DFT results

compound, symmetry, system, method, remark, result
TaW, P-1, "Va_W⁰ (site 3 of 4), 32-atom cell", PBEsol, -, D(E) averaged from about 0.4 eV below to about 0.4 eV above EF 0.758 states/eV per atom
La3Ni8Au, Cm, "Va_La⁰ (next to 3 Au, 1 La and 12 Ni), 36-atom cell", r2SCAN, doubtful: a label or description may not fit the structure that was computed, D(E) averaged from about 0.4 eV below to about 0.4 eV above EF 0.787 states/eV per atom
ScAlGe, P4/nmm, -, MS-B86bl, -, D(E) averaged from about 0.4 eV below to about 0.4 eV above EF 0.488 states/eV per atom
TaNbIn, I4mm, "Sn_In, 1 in 9", r2SCAN, -, D(E) averaged from about 0.4 eV below to about 0.4 eV above EF 0.693 states/eV per atom
Hf3ZrRe8, P3m1, -, vdW-DF-C09, -, D(E) averaged from about 0.4 eV below to about 0.4 eV above EF 0.885 states/eV per atom
ScTi2Co3, P4/mmm, "Ir_Co (13-fold site), 1 in 12", r2SCAN, -, D(E) averaged from about 0.4 eV below to about 0.4 eV above EF 0.461 states/eV per atom; spin polarisation in the vicinity of the Fermi level 64.97 %; net μ_spin per cell 8.084 Bohr magnetons; highest spin magnetic moment among all atomic sites 1.371 Bohr magnetons
Y2PdSe, R-3m, -, HSE06, -, D(E) averaged from about 0.4 eV below to about 0.4 eV above EF 0.524 states/eV per atom
Ta3Sn, Pm-3n, "Cd substituting for Ta, 1 in 24", r2SCAN+SOC, -, D(E) averaged from about 0.4 eV below to about 0.4 eV above EF 0.755 states/eV per atom
fluorite-type PtSn2, Fm-3m, -, HSE03, -, D(E) averaged from about 0.4 eV below to about 0.4 eV above EF 0.295 states/eV per atom
Hf2VC3, I4/mmm, "B_C (next to 2 Hf and 4 V), 1 in 15", r2SCAN+SOC, -, D(E) averaged from about 0.4 eV below to about 0.4 eV above EF 0.316 states/eV per atom
CaPt4Al6, P-6m2, -, r2SCAN+SOC, -, D(E) averaged from about 0.4 eV below to about 0.4 eV above EF 0.348 states/eV per atom
ordered Mo0.5W0.5ReS2Te2, Cm, -, HSE06+D3(BJ), -, D(E) averaged from about 0.4 eV below to about 0.4 eV above EF 0.127 states/eV per atom; alloy formation enthalpy from the Cm parent compounds MoReS2Te2 and WReS2Te2 1.063 meV/atom
YLuAu6, Pmm2, -, AM05, -, D(E) averaged from about 0.4 eV below to about 0.4 eV above EF 0.359 states/eV per atom
Pt2Pd8Bi, P-1, "Va_Pt⁰, 33-atom cell", MS-PBEl, -, D(E) averaged from about 0.4 eV below to about 0.4 eV above EF 1.198 states/eV per atom
Na3N, Pm-3m, "Va_N⁰, 32-atom cell", LDA, -, D(E) averaged from about 0.4 eV below to about 0.4 eV above EF 0.212 states/eV per atom
CaZn, R-3m, "Li_Zn, 1 in 14", PBEsol, -, D(E) averaged from about 0.4 eV below to about 0.4 eV above EF 0.774 states/eV per atom
Ti3Ta4SiC4, P3m1, "Hf_Ta (site 1 of 4), 1 in 16", SOGGA11, -, D(E) averaged from about 0.4 eV below to about 0.4 eV above EF 0.460 states/eV per atom
ordered NbMoS3.5Se0.5, Pm, "Va_S⁰ (site 1 of 7), 24-atom cell", rev-vdW-DF2, -, D(E) averaged from about 0.4 eV below to about 0.4 eV above EF 0.506 states/eV per atom
SrNiAl2, R3m, "Ag_Ni, 25% Ag", r2SCAN+SOC, -, D(E) averaged from about 0.4 eV below to about 0.4 eV above EF 0.528 states/eV per atom
Sc5Pd2Au, I4/mcm, "Hf_Sc (12-fold site), 1 in 20", HSE06, -, D(E) averaged from about 0.4 eV below to about 0.4 eV above EF 0.722 states/eV per atom
Sc2Pd4ZnIn, R-3m, -, r2SCAN-L, -, D(E) averaged from about 0.4 eV below to about 0.4 eV above EF 0.541 states/eV per atom
Sr2CaZn3Sn4, C222, "Ba substituting for Sr, 1 in 6", r2SCAN+rVV10, -, D(E) averaged from about 0.4 eV below to about 0.4 eV above EF 0.250 states/eV per atom
MgCu6Si2, P4/mmm, "neutral Si vacancy, 36-atom cell", r2SCAN, -, D(E) averaged from about 0.4 eV below to about 0.4 eV above EF 0.280 states/eV per atom
Pd2Al, Pnma, -, v2-sregTM, -, D(E) averaged from about 0.4 eV below to about 0.4 eV above EF 0.370 states/eV per atom